When the reaction SiCl2SiCl3* → SiCl3* + SiCl2* on Si-terminated TiSi(210) (axes b < c < a) is calculated with harmonic transition-state theory on optB88-vdW//rev-vdW-DF2 (remark: the same calculation in rev-vdW-DF2 missed its lab check on barriers; an earlier saddle may be higher), the base-10 logarithm of the forward reaction rate constant in s⁻¹ at 200 °C is 5.6, the base-10 logarithm of the forward reaction rate constant in s⁻¹ at 300 °C is 6.8, the base-10 logarithm of the forward reaction rate constant in s⁻¹ at 400 °C is 7.6 and the log10 of the reverse rate coefficient in s⁻¹ per surface site at 300 °C, for unit coverages of the reacting species is 2.1.